Calculated properties

Calculations on an O atom (neighbours Ga at 1.86 Å (which has 5 O), In at 2.09 Å (5 O), In at 2.12 Å (5 O); 3.39 Å from the defect) at an O vacancy holding one H (charge -1; as H on metal; the missing O was bonded to 3 In and 1 Zn; nearest metals Zn at 1.6 Å, In at 2.0 Å, In at 2.3 Å, In at 2.5 Å and Ga at 3.6 Å) in am-InGaZnO₄ with HSE06 on r2SCAN geometries (remark: such values missed their lab check; a learned potential made the glass; metals trap two of the electrons, and in HSE06 such forms are almost never as stable as charge +1; the sign means little, as η is near 1) yield a quadrupole coupling C_Q of ¹⁷O of 3.93 MHz and a field-gradient asymmetry η of 1.
Calculations on an O atom (bonded to 2 Ga and 2 Zn at 1.85 to 2.12 Å) in amorphous In-Ga-Zn oxide (In:Ga:Zn = 2:1:1) (defect-free, quenched sample 7) with LAK on r2SCAN geometries (remark: such values missed their lab check; a learned potential made the glass) yield a quadrupole coupling C_Q of ¹⁷O of -3.07 MHz.
Calculations on an O atom (bonded to 3 In and 1 Zn at 2.11 to 2.19 Å) in amorphous In-Ga-Zn-O (In:Ga:Zn = 4:1:1) (pristine structure from quench run 3) with HSE06 on r2SCAN geometries (remark: such values missed their lab check; a learned potential made the glass) yield a quadrupole coupling C_Q of ¹⁷O of 1.18 MHz.
Calculations on an O atom (neighbours Zn at 1.95 Å (which has 4 O), Zn at 2.13 Å (4 O), In at 2.18 Å (5 O), In at 2.30 Å (6 O); 2.21 Å from the defect) at an O vacancy (charge +2; the missing O was bonded to 1 In and 4 Zn; nearest metals Zn at 2.0 Å, Zn at 2.0 Å, In at 2.3 Å, Zn at 2.8 Å and Zn at 2.9 Å) in amorphous indium zinc oxide with an atomic In:Zn ratio of 1:3 with r²SCAN (remark: such values missed their lab check; a learned potential made the glass) yield a quadrupole coupling C_Q of ¹⁷O of 2.54 MHz and a field-gradient asymmetry η of 0.59.